Simulation summary

- indium on the aluminum site near the interface of a-Al2O3 on a-In3GaZn2O8, 2.3 Å into the amorphous Al2O3 from interface 1, at a site bonded to 4 O: r2SCAN meta-GGA (remark: one site in one model; shallow levels aren't counted) most stable charge state over the full EF range of the a-In3GaZn2O8 bandgap 0.00 e
- interstitial gallium near the interface between amorphous HfO2 and the underlying amorphous In3GaZn2O8, 0.0 Å into the amorphous In3GaZn2O8 from interface 2, bonded to 4 O at charge +3, bonded to 1 Ga + 3 O at charge +1: HSE06 hybrid DFT (remark: one site in one model; shallow levels aren't counted; includes a wider rearrangement of the stack) most stable charge state over the full EF range of the a-In3GaZn2O8 bandgap 3 e